## Ir2GaAl in Fm-3m
DFT-r2SCAN results
electrons per atom (filled shells, Al 3p): 2.1
band centre from the Fermi level (filled shells, Al 3p): -5.89 eV